DFT results

* Si-H cleavage by HF2⁻(aq) in SiH(SiH3)2-H (cluster model for Si), associative pathway, 4 additional explicit waters, etchant concentration 1 mol/L: LC-ωPBE-D3(BJ)/SMD//B3LYP-D4 (remark: this method missed its lab check) free energy of activation ΔG_act (25 °C, max. rise from reactants or any prior minimum) 83.3 kJ/mol, decadic logarithm of the Eyring–Polanyi rate per bond in s⁻¹ at 25 °C with etchant at 1 mol dm⁻³ -1.8
* amorphous WO3 slab with a surface OH density of 4.1 per nm², modeling the native oxide on tungsten, reaction Hacac → acac* + H* (by O-H scission; Hacac = acetylacetone (enol)), at a gas pressure of 10 Pa, in a 1.46 nm² simulation cell: transition-state theory on ωB97M-V//r2SCAN+rVV10 (remark: r2SCAN+rVV10 missed its lab check on sticking probabilities; from a constrained structure, not a true saddle; one patch of a glass that a learned potential made; the product can fall back, so it assumes a further step that takes 1 s; with estimated vibrations) log10(r_net / s⁻¹) per site at 150 °C, competing reactions neglected -1.0, log10(r_net / s⁻¹) per site at 250 °C, competing reactions neglected -3.5, log10(r_net / s⁻¹) per site at 350 °C, competing reactions neglected -5.3, log10(r_net / s⁻¹) per site at 450 °C, competing reactions neglected -6.6
* the reaction CH3C(CH)C(CH2)CH2* + O* → CH3C(C)C(CH2)CH2* + OH* on Ru(10-15): harmonic transition-state theory on rev-vdW-DF2 (remark: this method missed its lab check on barriers) log10 k_fwd (s⁻¹ per site, unit coverages) at 200 °C 3.6, log10 k_fwd (s⁻¹ per site, unit coverages) at 300 °C 5.3, log10 k_fwd (s⁻¹ per site, unit coverages) at 400 °C 6.4, log10(k_rev/s⁻¹) at 300 °C, per site at unit coverages 2.4
* amorphous indium-gallium oxide (1:5 In:Ga), Ga atom (bonded to 5 O at 1.87 to 1.95 Å), defect-free, melt-quenched sample 2: HSE06 on r2SCAN geometries (remark: such values missed their lab check; a learned potential made the glass) ⁷¹Ga C_Q 7.6 MHz
* the 180° domain wall on (11-20) in wurtzite Al0.500Mg0.250Hf0.250N, the armchair inversion boundary, one random arrangement of 240 sites: r2SCAN+rVV10 mean Al bond length inside a domain 1.916 Å, mean Mg bond length inside a domain 2.071 Å, mean Hf bond length inside a domain 2.071 Å, average aluminum bond length at the domain wall 1.918 Å, average magnesium bond length at the domain wall 2.082 Å, average hafnium bond length at the domain wall 2.075 Å
* LaSi2 in No. 141, Si-rich by 0.2 at.%: r2SCAN + dilute-defect thermodynamics (remark: this method missed its lab check on diffusion in compounds; a lower path may exist) apparent activation energy for diffusion parallel to c by the La vacancy mechanism at 300 °C, formation and migration energies combined 3.32 eV, effective Ea of diffusion by the divacancy mechanism at 300 °C, c direction, sum of formation and migration energies 2.97 eV, apparent activation energy for diffusion parallel to c by the La interstitial mechanism at 300 °C, formation and migration energies combined 9.17 eV, apparent activation energy for diffusion parallel to c by the Si interstitial mechanism at 300 °C, formation and migration energies combined 2.92 eV
* initially bare TiN(100), after adsorbing 22.4 F per nm², 0.71 nm² cell: r2SCAN+rVV10 (remark: a rebuilt layer, which a real surface needn't reach; the slab may be too thin) electronic work function 7.62 eV, work function change relative to the unmodified surface 4.82 eV
* rutile TiO2 with 2 Y for Ti and 1 O vacancy in 8 formula units, lowest arrangement found, (101) film clamped to the lattice of IrO2, space group P1: r2SCAN+rVV10 (remark: not checked against measurements; the rutile cell is partly reconstructed) strain energy E_strain relative to the zero-stress cell 83.1 meV per formula unit, mean biaxial stress (negative if compressive) -3.0 GPa, in-plane strain εa imposed through the basal lattice constant (tensile > 0) -5.57 %, in-plane strain imposed via lattice parameter c (positive = tensile) 0.77 %
* amorphous InGaZnO4 of low density (4.75 g/cm³), Zn atom (bonded to 4 O at 1.92 to 2.14 Å), defect-free, quenched sample 5: HSE06 on r2SCAN geometries (remark: such values missed their lab check; a learned potential made the glass) ⁶⁷Zn NQCC (C_Q) 23.7 MHz
* tausonite (SrTiO3), Fe dopant on a Sr site (Fe_Sr): r2SCAN unpaired-spin count for q = +2 4, unpaired-spin count for q = +1 5, unpaired-spin count for q = 0 4, unpaired-spin count for q = -1 3, Fe site-projected magnetic moment inside the PAW augmentation sphere, defect charge +2 3.36 μ_B, Fe site-projected magnetic moment inside the PAW augmentation sphere, defect charge +1 4.04 μ_B
* the reaction CH3N(C)CH2CH2N(CH)CH3* → CH3N(C)CH2CH2N(C)CH3* + H* on Al/Co-terminated CoAl(110): harmonic transition-state theory on rev-vdW-DF2 (remark: this method missed its lab check on barriers; no saddle was found on the path) log10(k_rev/s⁻¹) at 300 °C, per site at unit coverages 3.6
* InAs (F-43m) with Si on 1.56% of the As sites (2.8×10²⁰ cm⁻³), periodic array of neutral dopants, at the undoped r2SCAN+rVV10 lattice, no spin-orbit coupling: r2SCAN (remark: not checked against measurements) relative band velocity at EF (doped/undoped, with the dopant-array band-folding correction) 0.97, unfolded spectral weight at the Fermi level 91 %, contribution of silicon orbitals to the band on the Fermi surface (FS) 3.3 %, percentage contribution of the replaced atom to the undoped band at the Fermi level 1.2 %
* gas-phase dissociative electron attachment e⁻ + Si(NEt2)(OMe)3 → Si(NEt2)(OMe)2 + OCH3⁻: B2GP-PLYP-D3(BJ)//ωB97X-D3(BJ) (remark: not checked against measurements) thermochemical reaction threshold ΔE(0 K) 3.75 eV
* the aqueous cleavage of the Si-O bond of Si(OSiH3)2(OCH3)-OSiH3 (a cluster model of SiO2) by water (helped by H3PO4), 3 further explicit waters, etchant at 1 mol/L, associative path: ωB97M-V/SMD//B3LYP-D4 (remark: this method missed its lab check) G_rel of the 3rd intermediate (adduct, T = 25 °C, zero at isolated reactants) 66.5 kJ/mol, Gibbs energy of the fourth transition state relative to the separated reactants (Si-O breaks and 3 H transfers, 25 °C) 104.3 kJ/mol, Gibbs free energy change from the separated reactants to the product complex at 25 °C 40.6 kJ/mol
* bare W(110), reaction MoOCl4 → MoOCl3* + Cl* at a full inhibitor layer of acetic acid (bound by AcOH → C2H3O2* + ½ H2; 7.4 per nm²), less one molecule per cell,, 1.48 nm² cell, gas at 10 Pa: transition-state theory on rev-vdW-DF2//r2SCAN+rVV10 (remark: not checked against measurements; a product has no bond to the surface, and might desorb; each molecule is taken to wait as the bound ion; the adsorbed precursor is ionized, so this holds only at about one per cell; the inhibitors move aside, over an unknown barrier; the product can fall back, so it assumes a further step that takes 1 s; the top may be a constrained point on the way into the layer; with estimated vibrations) log10(r_net / s⁻¹) per site at 250 °C, competing reactions neglected -7.5, log10(r_net / s⁻¹) per site at 400 °C, competing reactions neglected -6.1, log10(r_net / s⁻¹) per site at 550 °C, competing reactions neglected -6.1
* Ruddlesden-Popper form of Ba3Zr2O7, (001) film at +2% biaxial strain, space group Cmcm, the ideal Ruddlesden-Popper cell's axes a ≤ b: PBEsol (remark: the same calculation in r2SCAN+rVV10 missed its lab check; r2SCAN+rVV10 missed a lab check of how strain shifts anatase's soft mode) soft-mode frequency along the a axis 53 cm⁻¹, wavenumber of the soft transverse optical phonon polarised along b 53 cm⁻¹, frequency of the c-polarised soft phonon 121 cm⁻¹, soft-mode share of the a-axis lattice permittivity 0.61, ratio of the soft-mode dielectric strength to the ionic permittivity along b 0.61, ratio of the soft-mode dielectric strength to the ionic permittivity along c 0.18
* CHC(O)CHC(C)O(ads) on Rh(211): optB88-vdW//rev-vdW-DF2 (remark: the same calculation in rev-vdW-DF2 missed its lab check) formation energy (gas-phase references: CH4, H2O, H2) 5.85 eV
* GeAsSe in No. 52, B interstitial defect (B_i): r2SCAN+rVV10 with HSE06 band edges (remark: a lower state may be missing; such peaks were too low in GaN) emission peak energy for radiative hole capture in charge state -1 1.24 eV
* H⁺ + Pt + 2e⁻ channel in the electron ionization of gas-phase PtH: CCSD(T)//ωB97X-D3(BJ) (remark: not checked against measurements; a ground state's spin is unsure) thermochemical reaction threshold ΔE(0 K) 17.08 eV
* zinc-blende SiGe in F-43m, vacancy of Ge next to interstitial F, an ordered alloy, charge -2, spin 1/2, about Cs symmetry, nucleus: Si with 1 F at 1.62 Å and 3 Si at 2.33 to 2.34 Å, part of the defect, 4.12 Å from the atom with the most spin: DD-PBE0 on HSE06 geometries net spin within the atom's Voronoi cell 0.002 electrons
* Si, Te at a substitutional site (Te_Si): r2SCAN unpaired-spin count for q = +2 0.0, unpaired-spin count for q = +1 1, unpaired-spin count for q = 0 0.0, Te site-projected magnetic moment inside the PAW augmentation sphere, defect charge +1 0.04 μ_B
* a free-standing (001) film of 6 cation layers cut from monoclinic (P21/c) ZrO2, with 2 × (O added as a peroxide) on each face per 27 Å² cell: r2SCAN+rVV10 (remark: not checked against measurements) avg. bond length of surface O (CN = 3) 2.07 Å, average net atomic charge (Bader) of surface oxygen with 3 cation neighbors -1.29 e, avg. bond length of surface O (CN = 4) 2.25 Å, average net atomic charge (Bader) of surface oxygen with 4 cation neighbors -1.37 e, mean bond length of peroxide O bound to 1 cation (at the surface) 2.02 Å, mean Bader charge of peroxide O bound to 1 cation (at the surface) -0.52 e
* polar orthorhombic (Pca21) HfO2 with Gd on 6.25% of the cation sites and Nb on 6.25% of the cation sites, stress-free, one Hf28Gd2Nb2O64 SQS, most favourable unconstrained ferroelectric reversal path identified in a cell of 32 f.u.: r2SCAN+rVV10 (remark: 4f levels left out) transition-state volume per cation 33.54 Å³, calculated Eg (at the transition state) 3.73 eV
* amorphous In-Ga-Zn oxide (In:Ga:Zn = 1:1:2), Zn atom (neighbours O at 1.84, 1.91 and 2.01 Å; nearest metal Zn at 2.90 Å; 1.96 Å from the defect) at an O vacancy (charge +1; the missing O was bonded to 2 In and 2 Zn; nearest metals Zn at 2.0 Å, In at 2.1 Å, In at 2.3 Å, Zn at 2.4 Å and In at 3.2 Å): r2SCAN (remark: not checked against measurements; a learned potential made the glass; the isotropic part lacks core polarization; this form is never the stable one in HSE06) a_iso(⁶⁷Zn) 23.5 MHz, ⁶⁷Zn hyperfine principal value (smallest in magnitude) 16.2 MHz, ⁶⁷Zn hyperfine tensor eigenvalue of second-largest magnitude 21.3 MHz, principal value of A(⁶⁷Zn) with the largest magnitude 33.2 MHz